compound  case  functional  remark  ΔETS (vs. separated reactants) [eV]  reaction barrier from the adsorbed state [eV]  change in transition-state energy on inhibition, inhibited minus uninhibited, most favourable site on each surface [eV]
amorphous Si3N4 film surface with NH2 and NH site densities of 4.3 and 4.3 nm⁻², respectively  reaction Mo(PhEt)2 → Mo(PhEt)* + PhEt (Mo(PhEt)2 = bis(ethylbenzene)molybdenum) at a full inhibitor layer of acetylacetone (enol) (bound by Hacac + NH2* → C5H7O2* + NH3; 3.4 per nm²), 1.16 nm² supercell  HSE06-D3(BJ)//r²SCAN+rVV10  not checked against measurements; from a constrained structure, not a true saddle; its edge-sharing tetrahedra may be unusually reactive; its electronic state is in doubt; one patch of a glass that a learned potential made; the slab has a lower form  7.65  8.48  6.95